Simulation summary

vitreous ZnSnO3, reaction Zn-O + H2O → Zn-OH + H-O of one molecule with one Zn-O bond, single site picked for low TS energy, d(Zn–O) = 2 Å, attacked Zn coordination 4 O, leaving O coordination 2 Zn + 1 Sn, angles to the bond at that O = 97°, 125°
functional: transition-state theory on r2SCAN+rVV10
remark: not checked against measurements; a learned potential made the glass; other bonds change too; may be several orders of magnitude too high; the search is unsure in glasses with a metal; includes the molecule's move from another atom, where it may react more easily; no tunnelling or back reaction
log10 of the rate constant in s⁻¹ (once the molecule is beside the bond, 25 °C): 5.2

inward diffusion of P at the Si-terminated NbSi2(10-12) surface, 1.0 P atoms/nm², from its most stable site on the surface to that up to 2.15 Å deep
functional: rev-vdW-DF2 + harmonic transition-state theory
remark: not checked against measurements; the saddle leads to a state with a displaced host atom
log10 of the rate constant in s⁻¹ (200 °C): -25.4
log10 of the rate constant in s⁻¹ (300 °C): -18.7
log10 of the rate constant in s⁻¹ (400 °C): -14.1

F diffusion away from the bulk at the Si-terminated PtSi(011) surface, b < a < c, F adlayer at 5.1 nm⁻² (4/cell), most weakly held adatom, most stable subsurface site (≤ 2.37 Å) to most stable surface site, coadsorbed atoms left on the surface
functional: rev-vdW-DF2 + harmonic transition-state theory
remark: not checked against measurements; the saddle leads to a state with a displaced host atom
log10 of the rate constant in s⁻¹ (200 °C): -3.7
log10 of the rate constant in s⁻¹ (300 °C): -0.9
log10 of the rate constant in s⁻¹ (400 °C): 1.2

vitreous CaMgSi2O6, reaction Si-O + HF → Si-F + H-O of one molecule with one Si-O bond, single typical site: bond length 1.65 Å, Si under attack with 4 O neighbors, departing O with 2 Si neighbors and a bond angle of 121°
functional: transition-state theory on r2SCAN+rVV10
remark: not checked against measurements; a learned potential made the glass; other bonds change too; may be several orders of magnitude too high; the search is unsure in glasses with a metal; includes the molecule's move from another atom, where it may react more easily; rough, as the saddle's unstable mode wasn't resolved; no tunnelling or back reaction
log10 of the rate constant in s⁻¹ (once the molecule is beside the bond, 25 °C): -18.5

Cl in-diffusion at Si/Ti-terminated Ti5Si3(0001), 2.1 Cl/nm², most stable site at depth ≤ 2.15 Å → most stable site at 2.15–4.3 Å depth
functional: rev-vdW-DF2 + harmonic transition-state theory
remark: not checked against measurements; run without spin, though it may be magnetic
log10 of the rate constant in s⁻¹ (200 °C): -19.1
log10 of the rate constant in s⁻¹ (300 °C): -13.6
log10 of the rate constant in s⁻¹ (400 °C): -9.7

F migration toward the Ni/Si-terminated (111) face of NiSi from just beneath it, lattice setting b < a < c, most weakly held atom of the F overlayer at 5.2 × 10¹⁴ atoms/cm² (4 per cell), the remaining atoms left on the surface, initial state the most stable site at depth 2.15–4.3 Å, final state the most stable site at depth ≤ 2.15 Å
functional: rev-vdW-DF2 + harmonic transition-state theory
remark: not checked against measurements
log10 of the rate constant in s⁻¹ (200 °C): 4.5
log10 of the rate constant in s⁻¹ (300 °C): 5.9
log10 of the rate constant in s⁻¹ (400 °C): 6.9

F diffusion away from the bulk at the Sc-terminated ScSi(010) surface, axis convention c < a < b, Γ_F = 10.3 nm⁻² (6 atoms per cell), only the most weakly bound adatom moves, most stable site 2.15–4.3 Å deep → most stable site 0–2.15 Å deep
functional: RPBE + harmonic transition-state theory on rescaled rev-vdW-DF2 geometries and vibrations
remark: not checked against measurements; a whole plane shifted sideways, so it may depend on the slab's size; the saddle leads to a state with a displaced host atom; the saddle leads to a state with another adatom moved
log10 of the rate constant in s⁻¹ (200 °C): 3.6
log10 of the rate constant in s⁻¹ (300 °C): 5.3
log10 of the rate constant in s⁻¹ (400 °C): 6.4

vitreous Na2Si2O5, reaction Si-O + HF → Si-F + H-O of one molecule with one Si-O bond, for one 1.57 Å Si–O bond chosen for a low-energy transition state, attacked Si bonded to 4 O, leaving O bonded to 1 Si and 3 Na at 94°, 99° and 127° to that bond
functional: transition-state theory on r2SCAN+rVV10
remark: not checked against measurements; a learned potential made the glass; other bonds change too; the search is unsure in glasses with a metal; includes the molecule's move from another atom, where it may react more easily; rough, as the saddle's unstable mode wasn't resolved; the attacked bond doesn't fully break; a higher saddle may lie on the way; no tunnelling or back reaction
log10 of the rate constant in s⁻¹ (once the molecule is beside the bond, 400 °C): 12.0
log10 of the rate constant in s⁻¹ (once the molecule is beside the bond, 900 °C): 12.4

inward N diffusion at the tetragonal MoSi2(110) surface with Mo/Si termination, 9.3 N/nm² adlayer (5/cell), weakest-bound atom, subsurface ≤ 2.15 Å deep → 2.15–4.3 Å deep, most stable site of each range, rest on the surface
functional: rev-vdW-DF2 + harmonic transition-state theory
remark: not checked against measurements; the layer reconstructs the surface, and other reconstructions may be lower; a whole plane shifted sideways, so it may depend on the slab's size
log10 of the rate constant in s⁻¹ (200 °C): -24.8
log10 of the rate constant in s⁻¹ (300 °C): -18.2
log10 of the rate constant in s⁻¹ (400 °C): -13.5

vitreous In2O3, reaction In-O + H2 → In-H + H-O of one molecule with one In-O bond, one representative scissile bond (2.24 Å), attacked In centre bound to 6 O, leaving-group O bound to 4 In at 97°, 99° and 111° to the scissile bond
functional: transition-state theory on r2SCAN+rVV10
remark: not checked against measurements; a learned potential made the glass; the search is unsure in glasses with a metal; reducing the cations instead may be far more favourable; no tunnelling or back reaction
log10 of the rate constant in s⁻¹ (once the molecule is beside the bond, 400 °C): 10.4
log10 of the rate per bond in s⁻¹ (in equilibrium with the gas at 1 bar, 400 °C): -7.5
log10 of the rate constant in s⁻¹ (once the molecule is beside the bond, 900 °C): 11.5
log10 of the rate per bond in s⁻¹ (in equilibrium with the gas at 1 bar, 900 °C): -1.5

inward migration of F at the TaSi2(10-12) surface with Si termination, 9.8 at./nm² of adsorbed F (10 per simulation cell), surface-to-subsurface migration of the weakest-bound atom between its most stable sites, final depth up to 2.15 Å, others as surface spectators
functional: RPBE + harmonic transition-state theory on rescaled rev-vdW-DF2 geometries and vibrations
remark: not checked against measurements; the layer reconstructs the surface, and other reconstructions may be lower; metastable, as a structure with a displaced host atom lies lower; a lower minimum on the outer side makes the barrier from there higher; the saddle leads to a state with another adatom moved
log10 of the rate constant in s⁻¹ (200 °C): -21.5
log10 of the rate constant in s⁻¹ (300 °C): -15.6
log10 of the rate constant in s⁻¹ (400 °C): -11.3

outward diffusion of Cl at the Al-terminated γ-TiAl(110) surface, indices of the four-atom cell, 1.5 Cl atoms/nm², from its most stable site 2.15 to 5 Å deep to that up to 2.15 Å deep
functional: r2SCAN+rVV10 + harmonic transition-state theory on rescaled rev-vdW-DF2 geometries and vibrations
remark: not checked against measurements; the slab may have a lower magnetic state; metastable, as a structure with a displaced host atom lies lower; the saddle leads to a state with a displaced host atom
log10 of the rate constant in s⁻¹ (200 °C): -3.4
log10 of the rate constant in s⁻¹ (300 °C): -0.5
log10 of the rate constant in s⁻¹ (400 °C): 1.5

N diffusion away from the bulk at the Si-terminated ZrSi2(021) surface, axis convention c < a < b, Γ_N = 9.8 nm⁻² (6 atoms per cell), only the most weakly bound adatom moves, most stable site 2.58–5.16 Å deep → most stable site 0–2.58 Å deep
functional: BEEF-vdW + harmonic transition-state theory on rescaled rev-vdW-DF2 geometries and vibrations
remark: not checked against measurements; the layer reconstructs the surface, and other reconstructions may be lower
log10 of the rate constant in s⁻¹ (200 °C): 7.6
log10 of the rate constant in s⁻¹ (300 °C): 8.6
log10 of the rate constant in s⁻¹ (400 °C): 9.3

vitreous Si2N2O, reaction Si-N + HCl → Si-Cl + H-N of one molecule with one Si-N bond, single site selected for low ETS, d(Si–N) = 1.73 Å, attacked Si bonded to 1 O + 3 N, leaving N to 3 Si, ∠Si–N–Si = 93° and 156° from this bond
functional: transition-state theory on r2SCAN+rVV10
remark: not checked against measurements; a learned potential made the glass; may be several orders of magnitude too high; rough, as the saddle's unstable mode wasn't resolved; the attacked bond doesn't fully break; a higher saddle may lie on the way; no tunnelling or back reaction
log10 of the rate constant in s⁻¹ (once the molecule is beside the bond, 25 °C): 1.2
log10 of the rate per bond in s⁻¹ (in equilibrium with the gas at 1 bar, 25 °C): -11.8

outward diffusion of C at the stepped Rh(211) surface, 1.4 C atoms/nm², from its most stable site up to 2.15 Å deep to that on the surface
functional: rev-vdW-DF2 + harmonic transition-state theory
remark: this method missed its lab check
log10 of the rate constant in s⁻¹ (200 °C): 3.9
log10 of the rate constant in s⁻¹ (300 °C): 5.5
log10 of the rate constant in s⁻¹ (400 °C): 6.6

inward diffusion of C at the N-terminated ε-TaN(10-11) surface, 1.2 C atoms/nm², from its most stable site on the surface to that up to 2.15 Å deep
functional: r2SCAN+rVV10 + harmonic transition-state theory on rescaled rev-vdW-DF2 geometries and vibrations
remark: not checked against measurements; rough, as the saddle is mainly a motion of other atoms
log10 of the rate constant in s⁻¹ (200 °C): -8.7
log10 of the rate constant in s⁻¹ (300 °C): -4.9
log10 of the rate constant in s⁻¹ (400 °C): -2.3